DFT results

beta-Si3N4, C_Si
functional: HSE
remark: shallow levels aren't counted
maximum stable charge: 1 e

B4 ZnO, Ga_Zn–N_O
functional: HSE
remark: shallow levels aren't counted
maximum stable charge: 1 e
minimum stable defect charge q: 0 e

wurtzite GaN, C_N–Sn_Ga
functional: HSE
remark: shallow levels aren't counted
maximum stable charge: 1 e
minimum stable defect charge q: 0 e

alpha-Al2O3 (space group R-3c), Hf on Al's site next to Si on Al's site
functional: HSE
remark: shallow levels aren't counted
maximum stable charge: 2 e

wurtzite AlN (space group P63mc, #186), Ti_Al–H_i
functional: HSE
remark: shallow levels aren't counted
maximum stable charge: 2 e
minimum stable defect charge q: -2 e

α-quartz SiO2, C_O–F_i
functional: HSE
remark: C_O–F_i(+3) can rearrange into a lower defect; C_O–F_i(+3) may not be converged; C_O–F_i can rearrange into a lower defect; the host may rearrange around C_O–F_i(+3); shallow levels aren't counted
maximum stable charge: 3 e

monoclinic ZrO2, Mg_Zr–N_O
functional: HSE
remark: Mg_Zr–N_O(+5) has rearranged away from the named sites; Mg_Zr–N_O(+5) may not be converged; shallow levels aren't counted
maximum stable charge: 5 e

monoclinic HfO2 (space group P21/c), C on O's site next to Sn on Hf's site
functional: HSE
remark: the host may rearrange around C_O–Sn_Hf(+6); C_O–Sn_Hf(+6) may not be converged; shallow levels aren't counted
maximum stable charge: 6 e